Simulation summary

a CaMg3Zn(010) slab in P2_1/m, monoclinic (film thickness 8.5 Å) was studied in LDA, where its work function Φ equals 3.51 eV.

The (110) surface of Ta2MoPd in P4/mmm (11.4 Å film) was studied in r²SCAN+SOC, where its work function Φ equals 4.61 eV.

Within PBEsol, a (110) film of MgY2Au (about 8 Å thick, with Cu for the outermost Au) is found to have a work function Φ of 3.49 eV.

Within LDA, the (100) surface of Zr3TiN4 in I4/mmm (9.0 Å film) is found to have a work function Φ of 2.67 eV.

The (10-10) surface of Zr6CN2 in P-31m (14.7 Å film) was studied in HSE06, where its work function Φ equals 3.02 eV.

A (110) surface slab of TiTaMn (≈11 Å thick, Mn → Fe substitution at the outermost Mn sites) was studied in PBEsol, where its work function Φ equals 4.33 eV.

Within HSE06, a (10-10) surface slab of Zr6AlAs2 (≈13-Å-thick layer with the outermost Zr substituted by Ti, indices in the ordered crystal's lattice basis) is found to have a work function Φ of 3.53 eV.

Within PBEsol, a Hf6Zr2N(111) slab in Fm-3m, cubic (film thickness 10.3 Å) is found to have a work function Φ of 4.53 eV.

The (010) surface of NbFeGe in Pnma (7.6 Å film) was studied in r2SCAN, where its work function Φ equals 4.45 eV.

a CaNi4Si2(001) slab in P4_2/mnm, tetragonal (film thickness 7.2 Å) was studied in PBEsol, where its work function Φ equals 4.00 eV.

Within r2SCAN, a MgFeIr2(110) slab in Fm-3m, cubic (film thickness 4.3 Å) (remark: doubtful) is found to have a work function Φ of 4.29 eV.

a LaPdNiSb2(100) slab in P4/nmm, tetragonal (film thickness 6.8 Å) was studied in HSE06, where its work function Φ equals 4.06 eV.

a ScMnSi(100) slab in P4/nmm, tetragonal (film thickness 9.4 Å) was studied in r2SCAN (remark: doubtful), where its work function Φ equals 3.79 eV.

a HfTi2Ge2(100) slab in P4/mbm, tetragonal (film thickness 10.4 Å) was studied in r2SCAN, where its work function Φ equals 3.97 eV.

The (11-20) surface of La2AuZnSi2 in P-6m2 (4.3 Å film) was studied in HSEsol, where its work function Φ equals 3.32 eV.

a CaPdZnGa(11-20) slab in R3m, rhombohedral (film thickness 4.3 Å) was studied in r2SCAN, where its work function Φ equals 3.87 eV.

a BaIrPdIn2(100) slab in P4/nmm, tetragonal (film thickness 4.7 Å) was studied in HSEsol+SOC, where its work function Φ equals 2.74 eV.

The (101) surface of Mg5Zr4 in I4/mmm (7.6 Å film) was studied in r2SCAN, where its work function Φ equals 3.65 eV.

Within r2SCAN, a Ti2NiAl(100) slab in I4/mmm, tetragonal (film thickness 4.1 Å) is found to have a work function Φ of 4.15 eV.

Within HISS, a SrLaZn2Si2(11-20) slab in P-3m1, trigonal (film thickness 4.2 Å) is found to have a work function Φ of 3.00 eV.

a NbIr(100) slab in Pmma, orthorhombic (film thickness 20.5 Å) was studied in PBEsol, where its work function Φ equals 4.37 eV.

A (110) film of Mn2Fe3Co2 (about 11 Å thick (on the ordered crystal's own axes), with Pd for the outermost Co) was studied in WC, where its work function Φ equals 4.49 eV.

Within HSE06, a La9Ga4(101) slab in I4/m, tetragonal (film thickness 9.3 Å) is found to have a work function Φ of 2.48 eV.

A (100) surface slab of Ta4N5 (≈14 Å thick, N → C substitution at the outermost N sites) was studied in PBEsol, where its work function Φ equals 3.79 eV.